{"compound": "hexagonal aluminum nitride", "space_group": "P63mc", "system": "Al vacancy at the threading edge (a-type) dislocation, Burgers vector 1/3⟨11-20⟩, line along [0001], glide plane (1-100), core structure: 4 ring, one defect per 10.0 Å of line", "method": "r2SCAN", "remark": "not checked against measurements", "Fermi level above the bulk VBM at which the defect at the core changes between charge states +2 and +1 [eV]": 1.02, "Fermi level above the bulk VBM at which the defect at the core changes between charge states +1 and -1 [eV]": 1.46, "Fermi level above the bulk VBM at which the defect at the core changes between charge states -1 and -2 [eV]": 2.22, "Fermi level above the bulk VBM at which the defect at the core changes between charge states -2 and -3 [eV]": 3.06, "bulk defect level (+1/0) above E_v [eV]": 0.36, "bulk defect level (0/-1) above E_v [eV]": 1.51}
{"compound": "4-atom Cu nanocluster on a single-layer 1T-SnS2 nanosheet", "system": "lowest-lying isomer found, unreacted with the support", "method": "r²SCAN+rVV10", "remark": "this method missed its lab check; a much lower form may have been missed; rests on an intact structure that is metastable against reacting with the surface; the flat form isn't level", "detachment energy of one atom to an isolated adatom [eV]": 0.16}
{"compound": "amorphous In-Ga-Zn oxide (In:Ga:Zn = 2:1:2)", "system": "Zn atom (bonded to 4 O; 3.57 Å from the defect) at an O vacancy (charge 0; the missing O was bonded to 2 In and 2 Zn; nearest metals Zn at 1.8 Å, In at 1.9 Å, Zn at 2.2 Å, In at 2.5 Å and In at 2.9 Å)", "method": "HSE06 on r²SCAN geometries", "remark": "such values missed their lab check; a learned potential made the glass; it may ionize in a larger cell", "QCC C_Q for Zn-67 [MHz]": 26.5}
{"compound": "Hf-site Ru in free-standing 1T-HfS2 single layer", "method": "rev-vdW-DF2", "remark": "an unsure charge correction; such values missed their lab check", "(2+/1+) defect level above the top of the valence band [eV]": -1.13, "(2+/1+) defect level below the bottom of the conduction band [eV]": 2.35, "charge-state transition energy E(+2/+1) on the absolute vacuum scale [eV]": -7.65}
{"compound": "fluorinated wurtzite ZnO(10-10), with 11.9 F per nm²", "system": "reaction Zn(acnac)* + F* → Zn vacancy + ZnF(acnac)(g) (acnac = 4-iminopent-2-en-2-olate) at a top Zn atom (originally bonded to 4 F and 1 O), 1.34 nm² cell", "method": "r²SCAN+rVV10", "remark": "not checked against measurements; the surface is metastable, as it has a lower form", "ΔE_des of the etch product [eV]": 2.79}
{"compound": "Si(OH)3-SiH3 + HF + H3O⁺ (aqueous Si–Si cleavage, Si cluster model)", "system": "1 M pre-complexed etchant, +3 explicit H2O, associative route", "method": "ωB97M-V/C-PCM//B3LYP-D4", "remark": "this method missed its lab check; the change with temperature is unreliable", "decadic logarithm of the Eyring–Polanyi rate per bond in s⁻¹ at 80 °C with the pre-formed etchant complex at 1 mol dm⁻³": -6.4}
{"compound": "cubic niobium mononitride", "space_group": "Fm-3m", "system": "pure shear stress on the (110) plane in the [1-10] direction", "method": "r2SCAN", "remark": "in r2SCAN the structure is unstable, or nearly so, even before it's strained", "shear modulus G at small strain [GPa]": 278}
{"compound": "5-layer stack of BN in Ab Ba Ac Cb Bc stacking", "system": "stacking notation starts at the bottom, capitals mark anions", "method": "LDA", "remark": "not checked against measurements", "valence band edge referenced to the upper vacuum level [eV]": -5.836, "conduction-band minimum (CBM) measured from the upper-surface vacuum level [eV]": -1.967}
{"compound": "amorphous In-Ga-Zn oxide (In:Ga:Zn = 1:1:2)", "system": "In atom (bonded to 5 O; to 6 O without the defect; 3.96 Å from the defect) at interstitial H (charge +1; as a hydroxyl; nearest metals Zn at 2.3 Å, In at 2.6 Å, In at 2.8 Å, Ga at 2.8 Å and Zn at 3.3 Å)", "method": "HSE06 on r²SCAN geometries", "remark": "such values missed their lab check, which had only other elements; a learned potential made the glass", "indium-115 quadrupolar coupling C_Q [MHz]": -311}
{"compound": "cubic platinum", "space_group": "Fm-3m", "system": "free-standing 2.26 nm thick (111) film, number of atomic layers: 10, T: 300 K, transport axis: [1-21]", "method": "PBEsol", "remark": "not checked against measurements", "ballistic conductance divided by width (G_b/W) [G₀/nm]": 53.3, "area-specific ballistic conductance G_bal/A [×10¹⁵ S/m²]": 1.83, "ratio of ballistic conductance per cross-sectional area to that of the bulk": 0.844, "conductivity relative to bulk at the same constant relaxation time": 0.697}
{"compound": "an isolated pair of neutral Ar and Ga atoms", "system": "lowest electronic state found, classical scattering by the repulsive part of the potential, by centre-of-mass energy", "method": "scalar-relativistic r²SCAN", "remark": "not checked against measurements", "MTCS at 100 eV [Å²]": 3.58, "MTCS at 300 eV [Å²]": 2.03, "MTCS at 1000 eV [Å²]": 1.03, "MTCS at 3000 eV [Å²]": 0.500}
{"compound": "H-covered GaP(001)-2×2", "system": "reaction As2(g) → As2* (adsorption of a growth species), one H on each dimer, 1.18 nm² cell", "method": "r²SCAN+rVV10", "remark": "not checked against measurements", "adsorption energy (negative if bound) [eV]": -0.65}
{"compound": "the gas-phase dissociative ionization e⁻ + TiCp(NMe2) → TiCp + NMe2⁺ + 2 e⁻", "method": "ωB97M-V//ωB97X-D3(BJ)", "remark": "not checked against measurements; a ground state's spin is unsure; the ion is taken intact, though it has a lower isomer", "reaction threshold energy from thermochemistry at 0 K [eV]": 12.49}
{"compound": "reaction Ni(iPr-dad)2* → Ni(CH3CH(CH3)NCHCHNC(CH3)CH3)(iPr-dad)* + H* on Ni/Si-terminated NiSi(111)", "system": "iPr-dad: 1,4-diisopropyl-1,4-diazabutadiene", "method": "rev-vdW-DF2", "remark": "this method puts whole depositions too far uphill", "ΔE_r (each adsorbed species calculated separately) [eV]": -2.53}
{"compound": "BH3 over Ir(111) partly covered by a (2×2) O adlayer of one-quarter monolayer in fcc threefold hollows", "system": "coverage 0.98 per nm², reacted: split into B (on Ir and O), 2 × H (on Ir) and OH (with O from the surface, unbound), 3 B-H bonds opened", "method": "rev-vdW-DF2", "remark": "not checked against measurements; counts from the monomer, though the vapour can be largely dimers; other products may be lower", "reactive chemisorption energy, gas-phase reference (negative = exothermic) [eV]": -4.44}
{"compound": "monoclinic (P21/c) Hf0.25Zr0.75O2 with Sc on 6.25% of the cation sites and compensating vacancies on 1.56% of the O sites", "system": "stress-free, one quasi-random Zr23Hf7Sc2O63 cell", "method": "r²SCAN+rVV10", "mean net Bader charge of Sc [e]": 2.11, "mean net Bader charge of Zr [e]": 2.68, "mean net Bader charge of Hf [e]": 2.72, "mean net Bader charge of O [e]": -1.35}
{"compound": "the gas-phase ion-pair formation e⁻ + ZnCl → Zn⁺ + Cl⁻ + e⁻", "method": "r²SCAN-D4//ωB97X-D3(BJ)", "remark": "not checked against measurements", "reaction threshold energy from thermochemistry at 0 K [eV]": 8.21}
{"compound": "C40 VSi2(0001) with a flat, clean surface", "system": "1×1 lateral periodicity", "method": "r2SCAN", "remark": "not checked against measurements; a lower electronic state was found but not used", "electron interband reflection coefficient": 0.07}
{"compound": "HCOOH* → HCOO* + H* on Mo(110) already carrying 10.7 × 10¹⁴ F adatoms/cm²", "system": "periodic surface cell of 1.12 square nanometres", "method": "rev-vdW-DF2", "remark": "the layer has a lower arrangement that the search missed; the barrier may be too high, as the path starts above the reactants' lowest state", "r(O···H) of the scissile bond in the transition structure [Å]": 1.29, "ν_imag of the transition state (magnitude, slab frozen) [1/cm]": 1182, "net Bader charge on the adsorbate in the activated complex [e]": -0.38, "E_ZPE(TS) − E_ZPE(IS) [eV]": -0.15}
{"compound": "hydroxyl-covered monoclinic HfO2(-111) with OH densities of 2.3 nm⁻² (terminal) and 2.3 nm⁻² (bridging)", "system": "C atom (in C5MoO5; bonded to O and Mo; C-O 1.14 Å, C-Mo 2.08 Å; one of 4 alike) of the adsorbed product of the step Mo(CO)6 → Mo(CO)5* + CO, coverage = 0.76/nm2", "method": "HSE06 ΔSCF on r²SCAN+rVV10 geometries", "remark": "not checked against measurements; the product may have lower forms", "core-level C 1s binding-energy shift (relative to C bonded to O and Mo in gaseous hexacarbonylmolybdenum) [eV]": -1.15}
{"compound": "clean (110) surface of tungsten", "system": "N atom (in C6H17N3Si; bonded to 2 C and Si) of reacted SiH(NMe2)3 (split into C6H18N3Si (on W) and H (on W)), coverage = 0.88/nm2", "method": "r²SCAN on r²SCAN+rVV10 geometries", "remark": "other products may be lower", "ground-state partial charge on N from Bader analysis [e]": -1.54}
{"compound": "clean (0001) surface of ruthenium", "system": "surface Ru atom (bonded to H and 9 Ru, and to Si of the adsorbate; 0.1 Å above the adsorbate-free surface's top heavy atom; one of 3 alike) beside reacted SiH3(NMe2) (split into C2H6NSi (on Ru) and 3 × H (on Ru)), coverage = 0.99/nm2", "method": "r²SCAN+rVV10", "remark": "other products may be lower", "length of the Ru–H bond [Å]": 1.80, "minimum bond distance r_min(Ru–Ru) [Å]": 2.62, "upper end of the Ru–Ru bond-length range [Å]": 2.83, "length of the Ru-Si bond to the adsorbed species [Å]": 2.35}
{"compound": "rhombohedral LN", "space_group": "R3c", "system": "LiNbO3-type crystal, [10-1-1] tensile test, cell otherwise free to relax", "method": "r2SCAN", "Young's modulus E in the linear elastic regime [GPa]": 160}
{"compound": "intermediate of the gas-phase ligand exchange Al(CH3)2Cl + AlCl3 → Al(CH3)Cl2 + Al(CH3)Cl2", "system": "total spin 0, having both the existing and the new bonds", "method": "PBE0-D3(BJ)//ωB97X-D3(BJ)", "remark": "not checked against measurements", "H(298 K) − ΣH(free reactants, 298 K) [kJ/mol]": -114.1}